At the ωB97M-V//r²SCAN+rVV10 level, the reaction Cl* + MoO2Cl2 → MoO2Cl3* (bound by one of its O in the place of that Cl) on chlorinated (-111) surface of monoclinic HfO2 with terminal and bridging Cl coverages of 2.3 and 6.9 nm⁻², respectively (1.31 nm² cell) (remark: r2SCAN+rVV10 missed its lab check on barriers; includes the strain of a crowded layer) shows an activation energy from the adsorbed state of 0.65 eV and a transition-state energy referenced to the reactants at infinite separation of 0.13 eV. At the optB88-vdW//r²SCAN+rVV10 level, the reaction WCl4* + H2 → WHCl3* + HCl on amorphous SiO2 with 4.1 OH per nm², carrying the product of O-H* + WCl5 → O-WCl4* + HCl (1.45 nm² cell) (remark: not checked against measurements; one patch of a glass that a learned potential made; the precursor's own reaction is doubtful; the saddle may be that of another motion; the slab has a lower form) shows an activation energy from the adsorbed state of 1.00 eV and a transition-state energy referenced to the reactants at infinite separation of 0.91 eV. At the r²SCAN+rVV10 level, the reaction Mo(cht)(CO)3 → Mo(cht)(CO)2* + CO* (Mo(cht)(CO)3 = tricarbonyl(cycloheptatriene)molybdenum) at a full inhibitor layer of acetylacetone (enol) (bound by Hacac → C5H7O2* + ½ H2; 3.4 per nm²) on bare (100) face of TiN (1.78 nm² cell) (remark: not checked against measurements; from a constrained structure, not a true saddle; its electronic state is in doubt) shows an activation energy from the adsorbed state of 4.23 eV. At the rev-vdW-DF2//r²SCAN+rVV10 level, the reaction RuO4 → RuO3* + O* on Ru (10-10), bare (0.92 nm² cell) (remark: r2SCAN+rVV10 missed its lab check on barriers; a bond of the adsorbed molecule is much longer than in the gas; a higher saddle may lie on the way; its electronic state is in doubt; other bonds change too; r2SCAN+rVV10's magnetism here may be an artefact) shows an activation energy from the adsorbed state of 0.55 eV. At the r²SCAN+rVV10 level, the reaction Ru(EtCp)* + H2 → RuH(EtCp)* + H* (with that H on an atom that held the fragment) on β-Si3N4(0001) with 6.0 OH and 6.0 NH per nm², carrying the product of O-H* + Ru(EtCp)(NC4H4) → O-Ru(EtCp)* + pyrrole (1.50 nm² cell) (remark: not checked against measurements; the slab has a lower form) shows an activation energy from the adsorbed state of 1.04 eV, a transition-state energy referenced to the reactants at infinite separation of 0.42 eV and a ΔE, separated reactants → adsorbed products of -0.19 eV. According to ωB97M-V//r²SCAN+rVV10, the reaction ZnEt2 → ZnEt* + Et* (ZnEt2 = diethylzinc) on amorphous Al2O3 with 7.2 OH/nm² (1.11 nm² cell) (remark: r2SCAN+rVV10 missed its lab check on barriers; an approximate top, which may be no true saddle; one patch of a glass that a learned potential made; other bonds change too; the slab has a lower form) has an activation energy from the adsorbed state of 1.09 eV and a transition-state energy referenced to the reactants at infinite separation of -0.07 eV.